Computed values

aqueous cleavage of the Si-P bond of SiH2(OH)-PH2 (a cluster model of phosphorus-doped silicon) by HF2⁻ with NH4⁺, 3 extra explicit H2O, [preassociated etchant] = 1 M, associative mechanism
functional: r2SCAN-D4/SMD//B3LYP-D4
remark: this method missed its lab check
largest free energy barrier at 25 °C measured from the reactants or any preceding minimum: 52.7 kJ/mol
log10(k_Eyring/s⁻¹) per bond at 25 °C with 1 mol/L pre-associated etchant: 3.6

aq. HO2⁻ oxidation of SiH(SiH3)2-SiH3 (Si-Si bond, Si cluster model), extra explicit H2O: 4, etchant: 1 mol/L, path: alternative to lowest found, mechanism: multistep oxidation
functional: LC-ωPBE-D3(BJ)/SMD//B3LYP-D4
remark: this method missed its lab check
largest free energy barrier at 25 °C measured from the reactants or any preceding minimum: 82.0 kJ/mol

the aqueous cleavage of the Si-N bond of SiF2-NH in the ring SiF2NH(SiH2NH)3 (a cluster model of silicon nitride) by F⁻, 3 further explicit waters, etchant at 1 mol/L, an alternative to the lowest path found, associative path
functional: ωB97M-V/C-PCM//B3LYP-D4
remark: this method missed its lab check; ωB97M-V's Si-N barriers are far below those from measured etch rates
largest free energy barrier at 25 °C measured from the reactants or any preceding minimum: 72.8 kJ/mol

reaction Si(CH3)(OH)2-NHSiH3 + HF + H3PO4 (aq, Si-N cleavage, SiCN cluster model), 3 extra explicit H2O, [preassociated etchant] = 1 M, associative mechanism
functional: ωB97M-V/C-PCM//B3LYP-D4
remark: this method missed its lab check; ωB97M-V's Si-N barriers are far below those from measured etch rates
largest free energy barrier at 25 °C measured from the reactants or any preceding minimum: 34.8 kJ/mol
log10(k_Eyring/s⁻¹) per bond at 25 °C with 1 mol/L pre-associated etchant: 6.7

the aqueous cleavage of the Ge-H bond of Ge(SiH3)3-H (a cluster model of SiGe) by OH⁻ with N(CH3)4⁺, 3 further explicit waters, etchant at 1 mol/L, its parts already together, an alternative to the lowest path found, associative path
functional: ωB97M-V/C-PCM//B3LYP-D4
remark: this method missed its lab check; rough, as a constrained structure stands in for a saddle; ωB97M-V's barriers for Ge and SiGe are far above those from measured etch rates
largest free energy barrier at 25 °C measured from the reactants or any preceding minimum: 124.4 kJ/mol

aqueous cleavage of the Si-C bond of Si(OH)2-CH2 in the ring Si(OH)2CH2(SiH2CH2) (a cluster model of SiC or SiCO) by water, pure water, 3 explicit water molecules added, direct reaction, no adduct formed
functional: r2SCAN-D4/SMD//B3LYP-D4
remark: this method missed its lab check
largest free energy barrier at 25 °C measured from the reactants or any preceding minimum: 111.6 kJ/mol
common logarithm of the transition-state theory (TST) rate per bond per second in pure water at 25 °C: -6.8

Si-O bond breaking by acid hydrolysis (H3O⁺, aqueous) in the Si(CH3)F2-OSiH3 cluster model of a low-dielectric-constant organosilicate, etchant conc. 1 M, 3 added explicit waters, 2nd alternate to the lowest path located, associative type
functional: ωB97M-V/SMD//B3LYP-D4
remark: this method missed its lab check; probably too high, as the hydronium must stay beside the bond
largest free energy barrier at 25 °C measured from the reactants or any preceding minimum: 100.4 kJ/mol

aqueous Si-O bond rupture in the Si(NH2)3-OSiH3 cluster model of Si oxynitride with H2PO4⁻ as the etching species, 3 additional explicit water molecules, 1 M etchant, associative mechanism
functional: r2SCAN-D4/SMD//B3LYP-D4
remark: this method missed its lab check; probably overstates the barrier, as another protonated group would leave first
largest free energy barrier at 25 °C measured from the reactants or any preceding minimum: 96.3 kJ/mol
decadic logarithm of the Eyring–Polanyi rate per bond in s⁻¹ at 25 °C with etchant at 1 mol dm⁻³: -4.1

HF2⁻-induced Si–Si cleavage of Si(SiH3)F2-SiH3 in water (cluster model for Si), 4 additional explicit water molecules, 1 M etchant, associative mechanism
functional: LC-ωPBE-D3(BJ)/SMD//B3LYP-D4
remark: this method missed its lab check
largest free energy barrier at 25 °C measured from the reactants or any preceding minimum: 72.0 kJ/mol
decadic logarithm of the Eyring–Polanyi rate per bond in s⁻¹ at 25 °C with etchant at 1 mol dm⁻³: 0.2

the aqueous cleavage of the Si-H bond of Si(GeH3)3-H (a cluster model of SiGe) by HF2⁻ with NH4⁺, 3 further explicit waters, etchant at 1 mol/L, its parts already together, associative path
functional: r2SCAN-D4/SMD//B3LYP-D4
remark: this method missed its lab check
largest free energy barrier at 25 °C measured from the reactants or any preceding minimum: 79.3 kJ/mol
log10(k_Eyring/s⁻¹) per bond at 25 °C with 1 mol/L pre-associated etchant: -1.1

Si-O bond cleavage of cluster Si(CH2OH)(OH)2-OSiH3 (modelling a low-k film or a silane monolayer) by aqueous H3PO4, 3 added explicit waters, c(etchant) = 1 mol/L, associative path instead of the lowest path located
functional: LC-ωPBE-D3(BJ)/SMD//B3LYP-D4
remark: this method missed its lab check
largest free energy barrier at 25 °C measured from the reactants or any preceding minimum: 71.7 kJ/mol

aqueous Si(OH)3-N(CH3)SiH3 + OH⁻ reaction (Si–N cleavage, SiCN cluster model), 3 additional explicit water molecules, 1 M etchant, associative mechanism
functional: r2SCAN-D4/SMD//B3LYP-D4
remark: this method missed its lab check; ωB97M-V's Si-N barriers are far below those from measured etch rates
largest free energy barrier at 25 °C measured from the reactants or any preceding minimum: 62.6 kJ/mol
decadic logarithm of the Eyring–Polanyi rate per bond in s⁻¹ at 25 °C with etchant at 1 mol dm⁻³: 1.8

aqueous Si-Si bond oxidation by H2O2 with added NH3 in the SiH2F-SiH3 cluster used to model silicon, 3 explicit H2O added, c(etchant) = 1 mol/L, etchant parts already associated, alternative path other than the lowest, multistep oxidation
functional: PBE0-D3(BJ)/SMD//B3LYP-D4
remark: this method missed its lab check
largest free energy barrier at 25 °C measured from the reactants or any preceding minimum: 27.5 kJ/mol

wet-etch step in which aqueous F⁻ breaks the Sn-O bond of the SnO2 cluster model SnF3-OSn(OH)3, alternative path (not the lowest found) with the incoming ligand adding to the metal first, 3 extra explicit waters, 1 M etchant
functional: ωB97M-V/SMD//B3LYP-D4
remark: this method missed its lab check; the metal has fewer neighbors than in many solids, so may react far more easily than its film; the metal may hold too few waters; ωB97M-V's barriers on metals are below measured ones; forms with a further bridge, which can be much lower, were left out
largest free energy barrier at 25 °C measured from the reactants or any preceding minimum: 89.7 kJ/mol

oxidation of the Si–Ge bond in the SiGe cluster model Si(GeH3)(OH)2-GeH3 by H2O2 in aqueous solution, 1 M etchant, +2 explicit H2O, multi-step oxidation
functional: ωB97M-V/SMD//B3LYP-D4
remark: this method missed its lab check; a lower path may exist; ωB97M-V's barriers for Ge and SiGe are far above those from measured etch rates
largest free energy barrier at 25 °C measured from the reactants or any preceding minimum: 101.0 kJ/mol
decadic logarithm of the Eyring–Polanyi rate per bond in s⁻¹ at 25 °C with etchant at 1 mol dm⁻³: -4.9
log10 of the dilute-limit bimolecular TST rate constant per bond in M⁻¹ s⁻¹ at 25 °C: -4.9

aqueous oxidation of an edge Si(OH)F-Si linkage in an H-terminated 10-atom Si cluster that represents the (100) surface, by peracetic acid in the presence of HF, 3 explicit H2O added, c(etchant) = 1 mol/L, etchant parts already associated, alternative path other than the lowest, multistep oxidation
functional: ωB97M-V/SMD//B3LYP-D4
remark: this method missed its lab check
largest free energy barrier at 25 °C measured from the reactants or any preceding minimum: 67.1 kJ/mol

HF-induced splitting of the Si–N bond in a water-solvated silicon nitride cluster (Si(NH2)3-NH2), 4 added explicit waters, c(etchant) = 1 mol/L, associative path instead of the lowest path located
functional: DLPNO-CCSD(T)/CBS//B3LYP-D4 plus ωB97M-V/SMD solvation
remark: this method missed its lab check; ωB97M-V's Si-N barriers are far below those from measured etch rates
largest free energy barrier at 25 °C measured from the reactants or any preceding minimum: 27.3 kJ/mol

oxidation of the Si–C bond in Si(OH)2F-CH3 (a cluster model of a low-k organosilicate dielectric) by aqueous H2O2, extra explicit H2O: 3, etchant: 1 mol/L, path: alternative to lowest found, mechanism: multistep oxidation
functional: LC-ωPBE-D3(BJ)/SMD//B3LYP-D4
remark: this method missed its lab check
largest free energy barrier at 25 °C measured from the reactants or any preceding minimum: 187.1 kJ/mol

the aqueous cleavage of the Sn-O bond of Sn(CH3)2(OH)-OSn(OH)2CH3 (a cluster model of a tin-oxo resist) by OH⁻, 3 further explicit waters, etchant at 1 mol/L, hydrolysis
functional: ωB97M-V/SMD//B3LYP-D4
remark: this method missed its lab check; rough, as its top isn't a saddle; the metal has fewer neighbors than in many solids, so may react far more easily than its film; the metal may hold too few waters; ωB97M-V's barriers on metals are below measured ones; forms with a further bridge, which can be much lower, were left out
largest free energy barrier at 25 °C measured from the reactants or any preceding minimum: 16.0 kJ/mol
decadic logarithm of the Eyring–Polanyi rate per bond in s⁻¹ at 25 °C with etchant at 1 mol dm⁻³: 10.0

the aqueous oxidation of the Si-Ge bond of SiH(GeH3)(OH)-GeH3 (a cluster model of SiGe) by peracetic acid with HF, 3 further explicit waters, etchant at 1 mol/L, its parts already together, an alternative to the lowest path found, multistep oxidation
functional: LC-ωPBE-D3(BJ)/SMD//B3LYP-D4
remark: this method missed its lab check; ωB97M-V's barriers for Ge and SiGe are far above those from measured etch rates
largest free energy barrier at 25 °C measured from the reactants or any preceding minimum: 102.9 kJ/mol

Si–O bond cleavage in Si(OH)3-OSi(OH)3 (a cluster model of SiO2) by HF in aqueous solution, 2 added explicit waters, c(etchant) = 1 mol/L, associative path instead of the lowest path located
functional: DLPNO-CCSD(T)/CBS//B3LYP-D4 plus ωB97M-V/SMD solvation
remark: this method missed its lab check
largest free energy barrier at 25 °C measured from the reactants or any preceding minimum: 82.4 kJ/mol

the aqueous cleavage of the Si-O bond of SiF3-OSiH3 (a cluster model of SiO2) by NH2OH (by its O), 3 further explicit waters, etchant at 1 mol/L, associative path
functional: DLPNO-CCSD(T)/CBS//B3LYP-D4 plus ωB97M-V/SMD solvation
remark: this method missed its lab check
largest free energy barrier at 25 °C measured from the reactants or any preceding minimum: 50.4 kJ/mol
decadic logarithm of the Eyring–Polanyi rate per bond in s⁻¹ at 25 °C with etchant at 1 mol dm⁻³: 4.0

wet-etch step in which aqueous F⁻ breaks the Si-O bond of the SiO2 cluster model Si(OH)F2-OSiH3, 4 added explicit waters, c(etchant) = 1 mol/L, associative path instead of the lowest path located
functional: ωB97M-V/SMD//B3LYP-D4
remark: this method missed its lab check; the vibrations don't confirm a saddle
largest free energy barrier at 25 °C measured from the reactants or any preceding minimum: 64.7 kJ/mol

the aqueous cleavage of the Si-Si bond of SiHF-Si on an edge of a ten-atom cage cut from silicon and capped with H, as on a (100) face (a cluster model of silicon) by acid hydrolysis with H3O⁺, 3 further explicit waters, etchant at 1 mol/L, associative path
functional: ωB97M-V/SMD//B3LYP-D4
remark: this method missed its lab check; probably too high, as the hydronium must stay beside the bond
largest free energy barrier at 25 °C measured from the reactants or any preceding minimum: 147.3 kJ/mol
decadic logarithm of the Eyring–Polanyi rate per bond in s⁻¹ at 25 °C with etchant at 1 mol dm⁻³: -13.0
log10 of the dilute-limit bimolecular TST rate constant per bond in M⁻¹ s⁻¹ at 25 °C: -13.0

the aqueous cleavage of the Si-Si bond of Si(SiH3)(OH)2-SiH3 (a cluster model of silicon) by OH⁻, 1 further explicit water, etchant at 1 mol/L, associative path
functional: PBE0-D3(BJ)/SMD//B3LYP-D4
remark: this method missed its lab check; with so few waters the barrier may be far off
largest free energy barrier at 25 °C measured from the reactants or any preceding minimum: 46.9 kJ/mol
decadic logarithm of the Eyring–Polanyi rate per bond in s⁻¹ at 25 °C with etchant at 1 mol dm⁻³: 4.6

Mo–O bond cleavage in MoO2(OH)-OMoO2OH (a cluster model of MoO3) by H3PO4 in aqueous solution, 3 additional explicit water molecules, 1 M etchant, pathway in which the metal first binds the incoming group
functional: ωB97M-V/SMD//B3LYP-D4
remark: this method missed its lab check; the metal has fewer neighbors than in many solids, so may react far more easily than its film; the metal may hold too few waters; ωB97M-V's barriers on metals are below measured ones; forms with a further bridge, which can be much lower, were left out
largest free energy barrier at 25 °C measured from the reactants or any preceding minimum: 35.7 kJ/mol
decadic logarithm of the Eyring–Polanyi rate per bond in s⁻¹ at 25 °C with etchant at 1 mol dm⁻³: 6.5

wet acid-etch step hydrolysing the Ti-O bond of Ti(OH)3-OSi(OH)3, a cluster model of Ti silicate, with H3O⁺ in water, 3 more waters included explicitly, 1 mol dm⁻³ etchant, proceeds by hydrolysis
functional: PBE0-D3(BJ)/SMD//B3LYP-D4
remark: this method missed its lab check; the metal has fewer neighbors than in many solids, so may react far more easily than its film; the metal may hold too few waters; ωB97M-V's barriers on metals are below measured ones; forms with a further bridge, which can be much lower, were left out
largest free energy barrier at 25 °C measured from the reactants or any preceding minimum: 33.6 kJ/mol
decadic logarithm of the Eyring–Polanyi rate per bond in s⁻¹ at 25 °C with etchant at 1 mol dm⁻³: 6.9

the aqueous cleavage of the Si-O bond of SiH(GeH3)2-OH (a cluster model of SiGe) by H3PO4, 3 further explicit waters, etchant at 1 mol/L, direct path with no adduct
functional: ωB97M-V/C-PCM//B3LYP-D4
remark: this method missed its lab check
largest free energy barrier at 25 °C measured from the reactants or any preceding minimum: 57.5 kJ/mol
decadic logarithm of the Eyring–Polanyi rate per bond in s⁻¹ at 25 °C with etchant at 1 mol dm⁻³: 2.7

oxidation of the Ge–Si bond in the SiGe cluster model GeH2F-SiH3 by H2O2 in aqueous solution, 1 M etchant, +3 explicit H2O, multi-step oxidation
functional: DLPNO-CCSD(T)/CBS//B3LYP-D4 plus ωB97M-V/SMD solvation
remark: this method missed its lab check; ωB97M-V's barriers for Ge and SiGe are far above those from measured etch rates
largest free energy barrier at 25 °C measured from the reactants or any preceding minimum: 116.2 kJ/mol
decadic logarithm of the Eyring–Polanyi rate per bond in s⁻¹ at 25 °C with etchant at 1 mol dm⁻³: -7.6

oxidation of the In–As bond in the InAs cluster model In(OH)2(H2O)-AsH2 by H2O2 in aqueous solution, extra explicit H2O: 2, etchant: 1 mol/L, path: alternative to lowest found, mechanism: multistep oxidation
functional: r2SCAN-D4/SMD//B3LYP-D4
remark: this method missed its lab check; the metal has fewer neighbors than in many solids, so may react far more easily than its film; the metal may hold too few waters; ωB97M-V's barriers on metals are below measured ones
largest free energy barrier at 25 °C measured from the reactants or any preceding minimum: 77.2 kJ/mol

aqueous oxidation of the Si-As bond of SiH2(OH)-AsH2 (a cluster model of arsenic-doped silicon) by H2O2 with F⁻, +3 explicit H2O, [preassociated etchant] = 1 M, stepwise oxidation
functional: ωB97M-V/C-PCM//B3LYP-D4
remark: this method missed its lab check
largest free energy barrier at 25 °C measured from the reactants or any preceding minimum: 58.6 kJ/mol
log10(k_Eyring/s⁻¹) per bond at 25 °C with 1 mol/L pre-associated etchant: 2.5

aqueous cleavage of the Ge-Ge bond of GeH3-GeH3 (a cluster model of germanium) by NH2O⁻, 1 M etchant, +3 explicit H2O, direct reaction, no adduct formed
functional: PBE0-D3(BJ)/SMD//B3LYP-D4
remark: this method missed its lab check; ωB97M-V's barriers for Ge and SiGe are far above those from measured etch rates
largest free energy barrier at 25 °C measured from the reactants or any preceding minimum: 119.4 kJ/mol
decadic logarithm of the Eyring–Polanyi rate per bond in s⁻¹ at 25 °C with etchant at 1 mol dm⁻³: -8.1